First-principles data

At the HSE06+rVV10 on r²SCAN+rVV10 geometries level, Sr single atom on pristine 1T-phase SnS<sub>2</sub> monolayer, free-standing (remark: not checked against measurements) shows a ΔE‡ for passage through the sheet from the most stable site of 2.92 eV.

At the r²SCAN+rVV10 level, a gain peak (mostly the scissor of PH2 bonded to Si) in the infrared difference spectrum (after less before, reacting groups only, field normal to the surface, 20 cm-1 line width) of the step PH3(g) → PH2* + H* (at two neighbouring top atoms (bare Si and bare Si)) on otherwise H-covered Si(111) (1.2 nm² cell) (remark: the product may have lower forms) shows a harmonic frequency of 1075 cm^-1.

At the r²SCAN + harmonic transition-state theory level, Cl migration by the interstitial mechanism in TaN [P-62m] (at rest Cl takes a site of N and pushes that atom out, in the fastest direction, nearly isotropic, under 1 bar each of HCl and H2, as if the solution stayed dilute and no compound formed) (remark: not checked against measurements; the small cell strains the interstitial, raising its energy; the small cell strains the saddle, raising its energy; one saddle of the network is mostly a move of host atoms, with an assumed prefactor; a lower path may have been missed) shows a base-10 logarithm of the permeability in atoms per meter per second at 100 °C of -142.6, a base-10 logarithm of the permeability in atoms per meter per second at 400 °C of -71.3 and a base-10 logarithm of the permeability in atoms per meter per second at 800 °C of -38.1.

At the detailed balance with unit sticking on r²SCAN+rVV10//rev-vdW-DF2 level, CH3CH2CHCH2 adsorbed on Si-terminated PtSi(011) (axes b < a < c) (remark: the same calculation in rev-vdW-DF2 missed its lab check on binding energies) shows a log10 k<sub>des</sub> (s⁻¹) at 200 °C of -4.2, a log10 k<sub>des</sub> (s⁻¹) at 300 °C of -0.3 and a log10 k<sub>des</sub> (s⁻¹) at 400 °C of 2.4.